DFT results

## AgNb2F12 (P-1)
rev-vdW-DF2 results
electronic DOS in a window of about ±0.4 eV centered on the Fermi energy: 0.206 states/eV per atom

## SnNb2Ti (P4_2/mmc), Ta on the Nb site, 1 of 16 replaced
HSE06 results
electronic DOS in a window of about ±0.4 eV centered on the Fermi energy: 0.873 states/eV per atom

## Ti4VN4 (I4/m)
MS0 results
electronic DOS in a window of about ±0.4 eV centered on the Fermi energy: 0.402 states/eV per atom

## A15 SnNb3
r²SCAN results
electronic DOS in a window of about ±0.4 eV centered on the Fermi energy: 1.107 states/eV per atom

## Hf4BN2 (Cmcm), S substituting for N, 1 in 12
r²SCAN results
electronic DOS in a window of about ±0.4 eV centered on the Fermi energy: 0.334 states/eV per atom

## Ni5FeB6 (Amm2), neutral vacant B site (site 2 of 4), calculated in a cell of 36 atoms
HISS results
electronic DOS in a window of about ±0.4 eV centered on the Fermi energy: 0.185 states/eV per atom
spin polarization around the Fermi energy: -1.34 %
total spin moment per cell: 6.612 μ_B
largest local spin magnetic moment μ_spin: 2.469 μ_B

## HfSnS2Te2 (P3m1), Cl substituting for Te (site 4 of 4), 1 in 12
LDA results
electronic DOS in a window of about ±0.4 eV centered on the Fermi energy: 0.316 states/eV per atom

## ScTe (P4/nmm)
SOGGA results
electronic DOS in a window of about ±0.4 eV centered on the Fermi energy: 0.697 states/eV per atom